DFT results

compound & symmetry & system & theory & remark & largest local spin magnetic moment μ$_{spin}$ [μB] \\
\hline
melilite-type Be$_2$Nd$_2$SiO$_7$ & - & - & PBEsol+U & - & 2.843 \\
SrTiF$_5$ & C2/c, no. 15 & - & r2SCAN+rVV10 & - & 0.757 \\
Sr$_2$Ag$_2$NiO$_2$Se$_2$(100) slab & I4/mmm, no. 139 & 7.9 Å thin film & HSE06 & - & 1.687 \\
BaAgCrTe$_3$ & P2$_1$/m, no. 11 & - & vdW-DF2 & - & 2.938 \\
VTaO$_4$ & P2/c, no. 13 & - & optB88-vdW & - & 1.784 \\
Ba$_3$Tm$_2$O$_5$Cl$_2$ & I4/mmm, no. 139 & - & OFR2 & - & 1.845 \\
ilmenite zinc metastannate & - & tungsten on the zinc site, 1 out of 8 & HSE06 & doubtful: the result may have an error that comes from the set-up or the analysis & 1.118 \\
Tl$_2$ReCl$_6$(111) slab & Fm$\bar{3}$m, no. 225 & 16.9 Å thin film & r2SCAN & not the ground state & 2.037 \\
Mn$_3$Ir(111) slab & Pm$\bar{3}$m, no. 221 & 4.1 Å thin film & rev-vdW-DF2 & doubtful: the cells may be in different spin or electronic states, so their differences needn't come from the stated change & 0.000 \\
aluminum niobate (AlNbO$_4$) & C2/c, no. 15 & neutral hydrogen interstitial, 24-atom supercell & HSE06 & doubtful: the result may have an error that comes from the set-up or the analysis & 0.556 \\
CaMnRhP$_2$(100) slab & I$\bar{4}$m2, no. 119 & 3.9 Å thin film & MS-B86bl & - & 3.639 \\
americium oxychloride (AmOCl) & P4/nmm, no. 129 & (100) face, 9.9 Å thin film & PBEsol+U & - & 5.353 \\
Cr$_2$Se$_2$ClI & Pmm2, no. 25 & two-dimensional (2D) nanosheet, 1-layer & revTPSS & - & 3.035 \\
DySI & Pmmn & - & HLE17 & not the ground state & 4.312 \\
MgY2CoO6 & R-3 & (11-20) surface, 8.1 Å film & r2SCAN & - & 2.128 \\
CeAgGe & P63mc & (11-20) surface, 4.5 Å film & PBEsol & - & 0.746 \\